First-principles data

According to HSE06 ΔSCF on r2SCAN+rVV10 geometries, a Hf atom (in Br2Hf; bonded to 2 Br, and to 3 O of the surface) of the adsorbed product of the step O-H* + O-HfBr3* → (O)2HfBr2* + HBr (earlier: HfBr4 binds at O-H and loses Br as HBr) on hydroxylated monoclinic HfO2 (-111) facet with 2.3 terminal OH and 2.3 μ-OH groups per nm² (at a coverage of 0.76/nm²) (remark: its lab check passed, but had no case like this; its calibration, in a metal, may not carry over; the product may have lower forms; less sure for a transition metal in a compound) has a Hf 4f7/2 binding energy (referenced to the vacuum level of the adsorbate-free surface, calibrated to one measured line) of 21.23 eV.